With r2SCAN+rVV10, we obtain for a freestanding Hf0.5Zr0.5O2 membrane with (010) faces and 6 cation layers, derived from the polar oIII polymorph (Pca2_1) (c as the polar axis, Hf layers alternating with Zr layers, each surface carrying 1 adsorbed HCl per 27 Å²) (remark: not checked against measurements) a surface stress along the 5.06 Å cell edge (tensile positive) of -2.24 N/m, a τ⊥ (surface stress normal to the 5.06 Å cell edge, tension positive) of -0.28 N/m and a magnitude of the shear component of the surface stress along the 5.06 Å axis of 1.71 N/m.